monoclinic In2Au2O3S3 (space group C2, no. 5), (100) in-plane biaxial strain of -2%
functional: SevenNet-0 (machine-learned potential)
strain energy Es: 1.694 meV/atom
direction-averaged in-plane stress σip (positive for tension): -0.724 GPa

LiGaMo2O8 (space group P-1), -2.4% biaxial strain in the (010) plane
functional: GGA-PBEsol
strain energy Es: 4.127 meV/atom
direction-averaged in-plane stress σip (positive for tension): -2.151 GPa

orthorhombic Pd2GeSi (space group Pmn21, no. 31), (001) in-plane biaxial strain of +1.5%
functional: MACE-MPA-0 (machine-learned potential)
strain energy Es: 3.286 meV/atom
direction-averaged in-plane stress σip (positive for tension): 2.196 GPa

tetragonal barium hafnium tin oxide (Ba3HfSn2O9) (space group P4/mmm, no. 123), (001) plane strained biaxially by -3%, remaining dimensions unchanged
functional: GGA-PBE
strain energy Es: 32.99 meV/atom
direction-averaged in-plane stress σip (positive for tension): -12.68 GPa

rhombohedral gallium aluminum oxide (Ga3AlO6) (space group R3, no. 146), +1.2% [11-20] uniaxial strain
functional: GGA-PBEsol
strain energy Es: 1.206 meV/atom
stress along the uniaxial loading direction (positive for tension): 3.638 GPa

cubic KLaNbRuO6 (space group F-43m, no. 216), -1.5% [111] uniaxial strain
functional: SevenNet-l3i5 (machine-learned potential)
strain energy Es: -1.357 meV/atom
stress along the uniaxial loading direction (positive for tension): -2.835 GPa

orthorhombic rhodium iridium oxide (RhIrO4) (space group Cmmm, no. 65), under uniaxial strain of +1.6% in the [001] direction, other dimensions fixed
functional: MACE-MPA-0 (machine-learned potential)
strain energy Es: 3.926 meV/atom
stress along the uniaxial loading direction (positive for tension): 7.021 GPa

hexagonal SiO2 (space group P6222, no. 180), +2% [11-20] uniaxial strain
functional: GGA-PBE
strain energy Es: 2.186 meV/atom
stress along the uniaxial loading direction (positive for tension): 2.593 GPa

Sb2Se3 (space group Pnma), +3% uniaxial strain along [010]
functional: PBE+D3(BJ)
strain energy Es: 4.464 meV/atom
stress along the uniaxial loading direction (positive for tension): 1.796 GPa

Pb4S3Se (space group Cmmm), -3% biaxial strain in the (001) plane
functional: LDA
strain energy Es: 16.94 meV/atom
direction-averaged in-plane stress σip (positive for tension): -3.872 GPa

KLaSn2O6 (space group P4/mmm), +1% biaxial strain in the (001) plane
functional: GGA-PBE
strain energy Es: 2.166 meV/atom
direction-averaged in-plane stress σip (positive for tension): 2.706 GPa

rhombohedral SnSiC2 (space group R3m, no. 160), (0001) in-plane biaxial strain of +0.8%
functional: PET-OMAD-S (machine-learned potential)
strain energy Es: 1.865 meV/atom
direction-averaged in-plane stress σip (positive for tension): 2.894 GPa

CdSn2O5 (space group Cmcm), -4.5% biaxial strain in the (001) plane, other dimensions held
functional: GGA-PBE
strain energy Es: 69.63 meV/atom
direction-averaged in-plane stress σip (positive for tension): -17.90 GPa

W2ZrS6 (space group P3m1), -0.5% biaxial strain in the (0001) plane
functional: PBE+D3(BJ)
strain energy Es: 0.803 meV/atom
direction-averaged in-plane stress σip (positive for tension): -1.315 GPa

hexagonal tin tungsten telluride (SnWTe4) (space group P-6m2, no. 187), (0001) in-plane biaxial strain of -3%
functional: rev-vdW-DF2
remark: doubtful
strain energy Es: 13.82 meV/atom

orthorhombic intermetallic MnFePtNi9 (space group Amm2, no. 38), under uniaxial strain of +4.5% in the [100] direction, other dimensions fixed
functional: PET-OMat-S (machine-learned potential)
strain energy Es: 17.00 meV/atom
stress along the uniaxial loading direction (positive for tension): 10.22 GPa